| Crystal | Space group | Method | Remark | Net magnetic moment [μB/atom] |
|---|---|---|---|---|
| Y<sub>5</sub>Mo<sub>2</sub>O<sub>12</sub> | C2/m | r2SCAN+rVV10 | the magnetic order is undecided | 0.1 |
| Cs<sub>8</sub>In<sub>6</sub>Si<sub>7</sub>O<sub>26</sub> | P1 | r2SCANh | - | 0.0 |
| SnMo2Se5 | P21/m | r2SCAN+rVV10 | - | 0.0 |
| BaSO<sub>4</sub> | I4<sub>1</sub>/amd | r2SCAN | - | 0.0 |
| CsNiO2 | C2/c | r2SCAN | - | 0.0 |
| Ti<sub>2</sub>AlC MAX phase | P6<sub>3</sub>/mmc | r2SCAN | - | 0.0 |
| ordered Sc<sub>0.2</sub>In<sub>0.8</sub>N | Cmc2<sub>1</sub> | r2SCAN | - | 0.0 |
| Ni<sub>3</sub>ZrO<sub>5</sub> | P-1 | r2SCAN+U | - | 0.0 |